When a surface Mo atom (bonded to 2 O and 10 Mo, and to C of the adsorbate; 1.1 Å below the adsorbate-free surface's top heavy atom) beside reacted ZnEt2 (split into C2H5Zn (on Mo) and C2H5 (on Mo)) on Mo(110), with half a layer of O in threefold hollows (2×1) (coverage 0.89 per nm²) is calculated with r2SCAN on r2SCAN+rVV10 geometries (remark: other products may be lower), the Mo Bader charge (ground state) is 0.73 e and the Bader charge of Mo with the core hole (hole charge included) is 0.27 e.